compound & symmetry & system & method & calculated energy gap [eV] \\
\hline
BeTlSbCl6 & P3 & sheet, 1 layer & hybrid DFT (HSE06) & 4.08 \\